Calculated properties

We ran rev-vdW-DF2 on CH3CCHCCH2 adsorbed on Al/Rh-terminated RhAl(110) (remark: this method missed its lab check) and found that its energy of formation from CH4(g) and H2(g) is 4.95 eV.
When the exchange of a solute Ga atom with a neighboring Rh vacancy in Rh (rhodium metal) (Fm-3m) (2.69 Å hop along (0, 0.5, 0.5) in fractional coordinates) is calculated with LAK + a wind-force scattering model (remark: the same calculation in r2SCAN missed its lab check; its sign is often wrong in transition metals), the K (= Z*w·ρ, j ∥ jump direction, negative along the electron flow) is 44 micro-ohm cm.
We ran r2SCAN+rVV10 on MoCl5 adsorbed on a full inhibitor layer of ethanol (bound by EtOH + OH* → C2H5O* + H2O; 5.4 per nm²) on a-Al2O3 with an OH site density of 7.2 sites/nm² (A = 1.11 nm² per cell) (remark: one patch of a glass that a learned potential made; the slab has a lower form) and found that its d_min(Cl_molecule–H_surface) is 1.96 Å, its nearest-neighbor distance from the molecule's Mo to inhibitor O is 2.03 Å, its height of the precursor's Mo relative to the undisturbed layer's topmost non-H atom is -1.0 Å and its net Bader charge on the adsorbed molecule is -0.35 e.
When the gas-phase ion-pair formation e⁻ + GeFI → GeI⁺ + F⁻ + e⁻ is calculated with PBE0-D3(BJ)//ωB97X-D3(BJ) (remark: not checked against measurements), the thermodynamic threshold (T = 0 K) is 9.17 eV.
When an F atom (bonded to Si; accepting an H bond from O) of intact adsorbed SiF2 on amorphous SiO2 with 4.1 OH per nm² (coverage 0.69 per nm²) is calculated with HSE06 ΔSCF on r2SCAN+rVV10 geometries (remark: its lab check passed, but had no case like this; one small patch, and a learned potential made the glass; the surface is metastable, as it has a lower form; at best metastable, as a reacted form is lower), the EB(F 1s) (adsorbate-free surface E_vac = 0, calibrated to one experimental line) is 691.32 eV.
We ran transition-state theory on rev-vdW-DF2//r2SCAN+rVV10 on the reaction Bi (adatom) + P (top layer) → Bi (top layer) + P (adatom) (an adatom's exchange into the top layer) on InP(110) clean surface (A = 1.47 nm² per surface cell) (remark: not checked against measurements; a lower path may exist) and found that its log10 of the rate constant in s⁻¹ at 400 °C is 3.0, its log10 of the rate constant in s⁻¹ at 550 °C is 4.7 and its log10 of the rate constant in s⁻¹ at 700 °C is 5.9.
We ran DD-PBE0 on r2SCAN geometries on an added Rh atom in a-SiN:H (H content 20 at.%) (charge: +1, configurational average over supercells) (remark: not checked against measurements; the glass is a bond-switching model; a lower path may be missing; a saddle is unconfirmed) and found that its Em (10 Å, from lowest-energy site) is 3.07 eV.
We ran HSE06 on r2SCAN+rVV10 geometries on the 8-formula-unit cell of α-PbO2-phase TiO2 containing 1 La and 1 V in place of Ti atoms (relaxed to zero stress, lowest-energy configuration sampled) (remark: the same calculation in r2SCAN+rVV10 missed its lab check; the rutile cell is partly reconstructed; the α-PbO2-type cell is partly reconstructed; these methods wrongly put other TiO2 phases below rutile; the α-PbO2-type cell's phonons weren't tested) and found that its total energy referenced to the rutile polymorph is 24.3 meV per formula unit.
When the reaction CH2C(O)CHC(CH2)O* → CH2C(O)CHC(CH)O* + H* on Ru(0001) precovered with 3.9 CO per nm² (1.02 nm² cell) is calculated with r2SCAN+rVV10//rev-vdW-DF2 (remark: the same calculation in rev-vdW-DF2 missed its lab check on clean surfaces' barriers), the intrinsic activation energy of the surface step, from the adsorbed reactant is 1.04 eV, the Ea of the reverse step, with the products adsorbed apart as the reference is 0.66 eV and the coverage-induced shift of the transition-state energy from its clean-surface value, both relative to the gas phase is 0.29 eV.
When a Sn interstitial (Sn_i) in GaN (gallium nitride) (in the lowest-lying minimum on its diffusion path) is calculated with DFT (PBEsol) (remark: a rival form or path lies close; not checked against measurements), the lowest of the three principal elastic dipole components, charge +2, Fermi level pinned to the VBM (positive = lattice dilation) is 29.5 eV, the intermediate principal value of the elastic dipole tensor (positive = expansive) for charge state +2, Fermi level at the VBM is 31.3 eV and the highest elastic dipole principal value for the defect with charge +2, Fermi level at the top of the valence band (expansion positive) is 36.2 eV.
We ran hybrid DFT (HSE06) on Mn substituting for Hf (MnHf) in monoclinic hafnia (charge +2, spin 5/2, about C1 symmetry, nucleus: Mn with 6 O at 1.83 to 2.05 Å, part of the defect and with the most spin) and found that its Voronoi spin population of the atom is 2.956 electrons, its PAW-sphere s spin population of the atom is 0.015 electrons, its spin-up minus spin-down p occupation in the atom's PAW sphere is 0.022 electrons and its d-projected spin magnetization within the atom's PAW sphere is 2.914 electrons.
When MoO2Cl2* → MoOCl2* + O* on the Mo/N-terminated β-Mo2N(001) surface is calculated with r2SCAN+rVV10//rev-vdW-DF2 (remark: the same calculation in rev-vdW-DF2 missed its lab check; it probably has a faster way to split), the intrinsic activation energy of the surface step, from the adsorbed reactant is 1.71 eV and the apparent activation barrier, referenced to the gas-phase reactant is -4.33 eV.